First-principles data

Task: estimate the r²SCAN result for an Ir-on-In substitution ($\mathrm{Ir_{In}}$) in ZnInGaO$_{4}$ (space group R3m) (ordered structure, neutral charge state).
Answer: displacement of Ir from the lattice site 0.00 Å